r²SCAN run on Ba(PF6)2 (space group P-4m2) (remark: signs depend on the cell's orientation) finished: second-harmonic coefficient (d31) = -0.38 pm/V
r²SCAN run on Hf7 O16 Ti1 (space group P1) (remark: signs depend on the cell's orientation) finished: second-harmonic coefficient (d12) = -5.09 pm/V, second-harmonic coefficient (d23) = -4.17 pm/V, second-harmonic coefficient (d13) = 3.15 pm/V, second-harmonic coefficient (d16) = 2.93 pm/V, second-harmonic coefficient (d11) = -2.16 pm/V, second-harmonic coefficient (d22) = -1.21 pm/V
r²SCAN run on Ba2 Bi1 In1 Se5 (space group Cmc21) (remark: signs depend on the cell's orientation) finished: second-harmonic coefficient (d31) = -15.1 pm/V, second-harmonic coefficient (d32) = 8.12 pm/V, second-harmonic coefficient (d33) = 0.72 pm/V
r²SCAN run on O6 Ti2 Zr1 (space group P1) (remark: signs depend on the cell's orientation) finished: second-harmonic coefficient (d11) = -0.14 pm/V, second-harmonic coefficient (d13) = -0.02 pm/V, second-harmonic coefficient (d23) = -0.01 pm/V, second-harmonic coefficient (d32) = 0.00 pm/V
r²SCAN run on Li1 Nb1 O2 (space group R3m) (remark: signs depend on the cell's orientation) finished: second-harmonic coefficient (d22) = -67.2 pm/V, second-harmonic coefficient (d33) = 2.38 pm/V, second-harmonic coefficient (d31) = 0.32 pm/V
r²SCAN run on Ag1 Bi2 Cu1 O2 Se2 (space group P-4m2) (remark: signs depend on the cell's orientation) finished: second-harmonic coefficient (d31) = 13.6 pm/V
r²SCAN run on Ag2 B1 Ga1 O4 (space group I-4) (remark: signs depend on the cell's orientation) finished: second-harmonic coefficient (d14) = -12.6 pm/V, second-harmonic coefficient (d31) = -3.07 pm/V
r²SCAN run on In5 P3 S3 (space group Pmm2) (remark: signs depend on the cell's orientation) finished: second-harmonic coefficient (d31) = 39.6 pm/V, second-harmonic coefficient (d32) = -32.1 pm/V, second-harmonic coefficient (d33) = 6.08 pm/V